Task: estimate the HSE06-D3(BJ)//r²SCAN+rVV10 with a CCSD(T) cluster correction result for the etch step (*O)3SiCl + HF(g) + H2O(g) → (*O)2SiClF + *OH + H2O(g) (HF breaking the Si-O back bond, with H2O as the proton's relay) on (101) surface of α-cristobalite SiO2 with 4.9 chlorine atoms per square nanometer (simulation cell of 1.63 nm²) (remark: r2SCAN+rVV10 missed its lab check on barriers; a better way to the gas may need less).
Answer: overall barrier (largest rise from any state to a later one, desorption included) 1.31 eV

Q: What does BEEF-vdW on rescaled rev-vdW-DF2 geometries give for outward diffusion of N at the Sc-terminated ScSi(010) surface (axes c < a < b, the most weakly bound atom of an adsorbed layer of 5.2 N atoms/nm² (3 per cell), with the others left on the surface, from its most stable site 2.15 to 4.3 Å deep to that up to 2.15 Å deep) (remark: not checked against measurements)?
A: The overall barrier (without zero-point energy) is 1.20 eV.

Task: estimate the RPBE on rescaled rev-vdW-DF2 geometries result for S diffusing outward at the Ta(110) surface (initial state: most stable subsurface site down to 2.15 Å, final state: most stable surface site, 1.6 S atoms nm⁻²) (remark: not checked against measurements; a host atom moved far off its site; the saddle leads to a state with a displaced host atom).
Answer: overall barrier (without zero-point energy) 0.24 eV

Task: estimate the HSE06-D3(BJ)//r²SCAN+rVV10 result for the etch step *AsH2 + *AsH → *As + AsH3(g) (AsH3 forming from AsH2 and a neighbouring AsH; once the site has reacted with 3 HBr) on pristine In0.5Ga0.5As(110) (simulation cell of 1.46 nm²) (remark: not checked against measurements; a better way to the gas may need less; a higher saddle may lie on the way; the alloy is an ordered stand-in; the initial surface may have a lower form).
Answer: overall barrier (largest rise from any state to a later one, desorption included) 2.20 eV

Q: What does RPBE on rescaled rev-vdW-DF2 geometries give for outward hopping of B atoms at the CoAl(110) surface with Al/Co termination (initial state: most stable subsurface site down to 2.15 Å, final state: most stable surface site, 1.5 B atoms nm⁻²) (remark: not checked against measurements; run without spin, though it may be magnetic; a host atom moved far off its site)?
A: The overall barrier (without zero-point energy) is 0.92 eV.

Q: What does r²SCAN+rVV10 give for the etch step *RuCl2 + *Cl → RuCl3(g) (the Ru is an adatom, and takes Cl from the terrace) on RuAl(110) with 4.0 Cl per nm² on its terrace (1.00 nm² cell) (remark: not checked against measurements; its electronic state is in doubt; r2SCAN+rVV10's magnetism here may be an artefact; the open-shell product is less sure)?
A: The overall barrier (largest rise from any state to a later one, desorption included) is 5.23 eV.

Task: estimate the BEEF-vdW on rescaled rev-vdW-DF2 geometries result for migration of the N atom deeper into Mo at its (111) surface (N_ads → N_sub for the weakest-bound of 5 adatoms per cell (9.7 atoms nm⁻²), minimum-energy sites, subsurface site taken within the first 2.15 Å, coadsorbates staying on the surface) (remark: not checked against measurements; the layer reconstructs the surface, and other reconstructions may be lower; a whole plane shifted sideways, so it may depend on the slab's size; the saddle leads to a state with another adatom moved).
Answer: overall barrier (without zero-point energy) 2.16 eV

Task: estimate the r²SCAN+rVV10 on rescaled rev-vdW-DF2 geometries result for O diffusing outward at the Ru(0001) surface (weakest-bound of 9 O adatoms per supercell (15.7 atoms/nm²), from its preferred site 2.15 to 4.3 Å below the surface to its preferred subsurface site in the top 2.15 Å, others still adsorbed) (remark: not checked against measurements).
Answer: overall barrier (without zero-point energy) 1.31 eV

Task: estimate the rev-vdW-DF2//r²SCAN+rVV10 result for the reaction OH* + AcOH → OAc* + H2O (surface group's replacement) on hydroxylated bixbyite In2O3(111), with 3.4 bridging OH per nm² (1.78 nm² cell) (remark: not checked against measurements; no saddle was found; the barrier from the intact adsorbed state is unknown; the product isn't quite the equation's).
Answer: overall barrier (largest rise from any state to a later one, desorption included) 0.60 eV

Task: estimate the rev-vdW-DF2 result for outward H diffusion at the (111) surface of ferromagnetic Ni (weakest-bound of 7 H adatoms per supercell (14.7 atoms/nm²), from its preferred site 2.15 to 4.3 Å below the surface to its preferred subsurface site in the top 2.15 Å, others still adsorbed) (remark: not checked against measurements).
Answer: overall barrier (without zero-point energy) 0.43 eV, zero-point correction to the barrier 0.06 eV and rate prefactor (300 °C) 8.1e+12 s⁻¹

Q: What does rev-vdW-DF2 give for B diffusion into the Al-terminated NiAl(100) surface (1.5 × 10¹⁴ B atoms/cm², migration from the most favorable site no deeper than 2.15 Å to the most favorable one 2.15–4.3 Å deep) (remark: not checked against measurements; a host atom moved far off its site; metastable, as a structure with a displaced host atom lies lower; run without spin, though it may be magnetic; a lower route may have been missed)?
A: The overall barrier (without zero-point energy) is 0.87 eV, the zero-point correction to the barrier is 0 eV and the rate prefactor (300 °C) is 5.6e+12 s⁻¹.

Task: estimate the BEEF-vdW on rescaled rev-vdW-DF2 geometries result for migration of atomic nitrogen into the Ir(211) stepped surface (N coverage 9.6 nm⁻² (7 per cell), least strongly bound atom, lowest-energy subsurface site at depth ≤ 2.15 Å → lowest-energy site at depth 2.15–4.3 Å, others stay on the surface) (remark: not checked against measurements).
Answer: overall barrier (without zero-point energy) 1.70 eV

Task: estimate the RPBE//r²SCAN+rVV10 result for the etch step *Al + *NH + HCl(g) + H2O(g) → *Al-Cl + *NH-H + H2O(g) (HCl splitting its H-Cl bond over Al and NH, with H2O as the proton's relay) on AlN(10-10) with all top-layer Al and N atoms singly terminated by OH and H, respectively (simulation cell of 0.93 nm²) (remark: not checked against measurements; a better way to the gas may need less; a higher saddle may lie on the way; a lower path may exist; the saddle covers only a later part of the step; the surface is metastable, as it has a lower form).
Answer: overall barrier (largest rise from any state to a later one, desorption included) 2.71 eV

Task: estimate the HSE06-D3(BJ)//r²SCAN+rVV10 with a ωB97M-V cluster correction result for the etch step (*Ge)SiBr3 + H(g) → *Ge• + SiHBr3(g) (H• breaking the last Si-Ge back bond, from the Si side) on Ge(111):H with one H per top Ge (surface area of 1.25 nm² per cell) (remark: r2SCAN+rVV10 missed its lab check on barriers; no saddle was found; semilocal DFT tends to lower or remove radicals' barriers).
Answer: overall barrier (largest rise from any state to a later one, desorption included) 0.52 eV

Q: What does RPBE//r²SCAN+rVV10 give for the etch step *Al + *OH + HI(g) → *Al-I + H2O(g) (HI turning OH into H2O) on amorphous Al2O3 slab with an areal density of 7.2 OH per nm² (surface area of 1.11 nm² per cell) (remark: not checked against measurements; a better way to the gas may need less; a higher saddle may lie on the way; a lower path may exist; one patch of a glass that a learned potential made; other bonds change too; the saddle covers only a later part of the step; the surface is metastable, as it has a lower form)?
A: The overall barrier (largest rise from any state to a later one, desorption included) is 0.11 eV.

Task: estimate the rev-vdW-DF2//r²SCAN+rVV10 result for the etch step *OH + *OH → *O + H2O(g) (H2O forming from OH and a neighbouring OH; once the site has reacted with 2 HF) on clean RuO2(110) surface (surface area of 1.18 nm² per cell) (remark: not checked against measurements; a better way to the gas may need less; its electronic state is in doubt; other bonds change too; r2SCAN+rVV10's magnetism here may be an artefact; the initial surface may have a lower form).
Answer: overall barrier (largest rise from any state to a later one, desorption included) 2.80 eV

Task: estimate the RPBE on rescaled rev-vdW-DF2 geometries result for migration of the O atom deeper into Pd at its (111) surface (O coverage 5.0 nm⁻² (3 per cell), least strongly bound atom, lowest-energy subsurface site at depth ≤ 2.15 Å → lowest-energy site at depth 2.15–4.3 Å, others stay on the surface) (remark: not checked against measurements).
Answer: overall barrier (without zero-point energy) 1.57 eV

Task: estimate the RPBE//r²SCAN+rVV10 result for the reaction O-Ga(NMe2)2* + H2O → O-Ga(NMe2)(OH)* + HNMe2 (co-reactant's ligand exchange; following O-H* + Ga(NMe2)3 → O-Ga(NMe2)2* + HNMe2; the grafted Ga is bonded to one O and one OH of the surface) on rutile SnO2(110), hydroxylated with 4.7 terminal OH/nm² and 4.7 bridging OH/nm² (A = 1.29 nm² per surface cell) (remark: r2SCAN+rVV10 missed its lab check on barriers; a barrierless path may exist; sensitive to the slab's thickness; the path ends above the lowest product, and the step's own rise may be far lower; the reference surface relaxed to a lower form; the starting surface has a lower form; the surface rearranged as it relaxed).
Answer: overall barrier (largest rise from any state to a later one, desorption included) 0.90 eV

Q: What does r²SCAN+rVV10 give for the reaction Hf-N-H* + TaCl5 → Hf-N-TaCl4* + HCl (next cycle's ligand exchange; following N-H* + HfCl4 → N-HfCl3* + HCl and then N-HfCl3* + NH3 → N-HfCl2(NH2)* + HCl and then N-HfCl2(NH2)* + NH3 → N-HfCl(NH2)2* + HCl and then N-HfCl(NH2)2* + NH3 → N-Hf(NH2)3* + HCl; the grafted Hf is bonded to one N and two NH2 of the surface) on β-Si3N4(0001) surface with 6.0 NH2/nm² and 6.0 NH/nm² (A = 1.50 nm² per surface cell) (remark: this method missed its lab check on barriers; a higher saddle may lie on the way; other bonds change too; the path ends above the lowest product, and the step's own rise may be far lower)?
A: The overall barrier (largest rise from any state to a later one, desorption included) is 1.80 eV.

Q: What does r²SCAN+rVV10 on rescaled rev-vdW-DF2 geometries give for migration of the F atom deeper into Ti at its (0001) surface (F coverage 1.9 atoms/nm², from the most stable surface site to the most stable subsurface site up to 2.15 Å deep) (remark: not checked against measurements; magnetic, but relaxed without spin)?
A: The overall barrier (without zero-point energy) is 2.79 eV.

Task: estimate the RPBE//r²SCAN+rVV10 result for the etch step *Ga + *OH + HF(g) + H2O(g) → *Ga-F + H2O(g) + H2O(g) (HF turning OH into H2O, with H2O as the proton's relay) on Ga2O3(010) (β phase) with a hydroxylated surface of 5.8 terminal and 5.8 bridging OH per square nanometre (simulation cell of 1.37 nm²) (remark: not checked against measurements; a barrierless path may exist; a better way to the gas may need less; a higher saddle may lie on the way; the saddle covers only a later part of the step).
Answer: overall barrier (largest rise from any state to a later one, desorption included) 0.95 eV

Task: estimate the RPBE//r²SCAN+rVV10 result for the etch step (*Ge)2(*SiH)Ge• + Br2(g) → (*Ge)2(*SiH)GeBr + Br(g) (the dangling bond taking Br from Br2) on (2×1)-reconstructed Si0.5Ge0.5(100) surface with each dimer atom terminated by one hydrogen atom (simulation cell of 1.22 nm²) (remark: r2SCAN+rVV10 missed its lab check on barriers; a higher saddle may lie on the way; no saddle was found; one random arrangement of the alloy; other bonds change too; semilocal DFT tends to lower or remove radicals' barriers; the by-product is still bonded).
Answer: overall barrier (largest rise from any state to a later one, desorption included) 0.58 eV

Task: estimate the rev-vdW-DF2 result for N in-diffusion at Al/Ir-terminated IrAl(110) (N_ads → N_sub for the weakest-bound of 3 adatoms per cell (5.9 atoms nm⁻²), minimum-energy sites, subsurface site taken within the first 2.15 Å, coadsorbates staying on the surface) (remark: not checked against measurements; the layer reconstructs the surface, and other reconstructions may be lower; metastable, as a structure with two adatoms bonded lies lower; a lower route may have been missed; the saddle leads to a state with another adatom moved).
Answer: overall barrier (without zero-point energy) 1.78 eV, zero-point correction to the barrier -0.01 eV and rate prefactor (300 °C) 6e+12 s⁻¹

Q: What does RPBE//r²SCAN+rVV10 give for the reaction O-H* + O-Mg(C5H5)* → (O)2Mg* + CpH (later ligand exchange; following O-H* + MgCp2 → O-Mg(C5H5)* + CpH; the grafted Mg is bonded to one O and one OH of the surface) on amorphous InGaZnO4 with 6.9×10¹⁴ OH/cm² (A = 1.16 nm² per surface cell) (remark: r2SCAN+rVV10 missed its lab check on barriers; may be largely strain; one patch of a glass that a learned potential made; the path ends above the lowest product, and the step's own rise may be far lower)?
A: The overall barrier (largest rise from any state to a later one, desorption included) is 0.66 eV.

Task: estimate the HSE06-D3(BJ)//r²SCAN+rVV10 with a ωB97M-V cluster correction result for the reaction GeCl3* + H* → GeCl2* + HCl(g) (elimination from an adsorbed fragment; the group's Cl leaves with the other site's H) at the two atoms of one dimer (Si-GeCl3 and Si-H) on otherwise H-covered Si(001)-2×1 (2.36 nm² cell) (remark: not checked against measurements; the path ends above the lowest product, and the step's own rise may be far lower; the path's product lies well above the lowest; the saddle may be that of another motion).
Answer: overall barrier (largest rise from any state to a later one, desorption included) 3.16 eV

Task: estimate the RPBE on rescaled rev-vdW-DF2 geometries result for out-diffusion of F toward the Si/Ti-terminated C54 TiSi2(131) surface (axes a < b < c, the most weakly bound atom of an adsorbed layer of 9.5 F atoms/nm² (7 per cell), with the others left on the surface, from its most stable site up to 2.15 Å deep to that on the surface) (remark: not checked against measurements; metastable, as a structure with a displaced host atom lies over 1 eV lower; the saddle leads to a state with another adatom moved).
Answer: overall barrier (without zero-point energy) 0.00 eV

Task: estimate the RPBE on rescaled rev-vdW-DF2 geometries result for migration of the P atom deeper into Rh at its (100) surface (1.7 P/nm², surface → subsurface (2.15–4.3 Å), most stable sites) (remark: not checked against measurements; the saddle leads to a state with a displaced host atom).
Answer: overall barrier (without zero-point energy) 3.08 eV

Task: estimate the RPBE on rescaled rev-vdW-DF2 geometries result for S migration toward the surface in the Si-terminated hexagonal MoSi2(10-11) slab (initial state: most stable subsurface site down to 2.15 Å, final state: most stable surface site, 1.4 S atoms nm⁻²) (remark: not checked against measurements; a host atom moved far off its site; metastable, as a structure with a displaced host atom lies over 1 eV lower; a lower minimum on the inner side makes the barrier from there higher; the saddle leads to a state with a displaced host atom).
Answer: overall barrier (without zero-point energy) 0.04 eV

Q: What does rev-vdW-DF2//r²SCAN+rVV10 give for the ligand transfer F* + SnCl2 → Cl* + SnFCl, which hands Cl to a top Zn atom (originally bonded to 4 F and 1 O) on fluorinated (10-10) facet of wurtzite-phase ZnO carrying 11.9 F per square nanometre (surface area of 1.34 nm² per cell) (remark: r2SCAN+rVV10 missed its lab check on barriers; a higher saddle may lie on the way; a lower path may exist; a more strongly bound state lies off this path; no saddle was found; the surface is metastable, as it has a lower form)?
A: The overall barrier (largest rise from any state to a later one, desorption included) is 1.20 eV.

Q: What does r²SCAN+rVV10 give for the ligand transfer F* + SiI4 → I* + SiFI3, which hands I to a top Li atom (originally bonded to 5 F) on LiF (100) surface (surface area of 1.18 nm² per cell) (remark: this method missed its lab check on barriers; the product has a lower form)?
A: The overall barrier (largest rise from any state to a later one, desorption included) is 1.69 eV.

Task: estimate the r²SCAN+rVV10 result for the etch step *CoF + *F → CoF2(g) (the Co is an adatom, and takes F from the terrace) on Co(0001) bearing 10.7 terrace F per nm² (surface area of 0.84 nm² per cell) (remark: not checked against measurements; no saddle was found; the open-shell product is less sure).
Answer: overall barrier (largest rise from any state to a later one, desorption included) 2.20 eV

Task: estimate the rev-vdW-DF2//r²SCAN+rVV10 result for the etch step *Zr + *NH2 + HF(g) → *Zr-F + NH3(g) (HF turning NH2 into NH3; once the site has reacted with 2 HF) on bare ZrN(100) (1.36 nm² cell) (remark: not checked against measurements; a better way to the gas may need less).
Answer: overall barrier (largest rise from any state to a later one, desorption included) 1.62 eV